According to DFT-HSE06, Ag2BeSiSe4 in I-4 has a theoretical direct gap E$_{g}$^dir of 2.48 eV.

At the DFT-HSE06 level, SrAcAlTiO$_{6}$ in No. 129 shows a theoretical direct gap E$_{g}$^dir of 4.65 eV, a theoretical band gap with SOC of 4.64 eV, a ρ of 6.95 g/cm^3 and a signed distance to the hull of all other phases (positive above) of -4 meV atom⁻¹.

According to DFT-HSE06, MgAl$_{2}$HfN$_{4}$ in No. 166 has a theoretical direct gap E$_{g}$^dir of 3.11 eV and a theoretical band gap with SOC of 2.84 eV.

According to DFT-HSE06, Bi$_{12}$HfO$_{20}$ in No. 197 has a theoretical direct gap E$_{g}$^dir of 3.89 eV.

At the DFT-HSE06 level, Cu(BF$_{4}$)F$_{2}$ in No. 12 shows a theoretical direct gap E$_{g}$^dir of 2.76 eV.

According to HSE06+D3, AgIn$_{2}$SbTe$_{2}$ in No. 119 has a theoretical direct gap E$_{g}$^dir of 0.63 eV, a theoretical band gap with SOC of 0.39 eV, a ρ of 6.04 g/cm^3 and a signed distance to the hull of all other phases (positive above) of 26 meV atom⁻¹.

At the DFT-r2SCAN level, SrBeBiH in No. 156 shows a theoretical direct gap E$_{g}$^dir of 2.19 eV.

According to DFT-HSE06, orthorhombic Y2TiO5 in Pnma has a theoretical direct gap E$_{g}$^dir of 5.33 eV and a theoretical band gap with SOC of 5.19 eV.

At the DFT-HSE06 level, Li$_{5}$GaAs$_{2}$S in No. 119 shows a theoretical direct gap E$_{g}$^dir of 1.78 eV.

According to DFT-HSE06, Sr$_{2}$Pt(OH)$_{2}$S$_{2}$ in No. 12 has a theoretical direct gap E$_{g}$^dir of 2.67 eV, a ρ of 4.78 g/cm^3 and a signed distance to the hull of all other phases (positive above) of 64 meV atom⁻¹.

At the DFT-HSE06 level, sodium bichromate in No. 2 shows a theoretical direct gap E$_{g}$^dir of 4.13 eV.

According to DFT-HSE06, Tl$_{2}$Ru$_{2}$O$_{7}$ in No. 227 has a theoretical direct gap E$_{g}$^dir of 1.13 eV.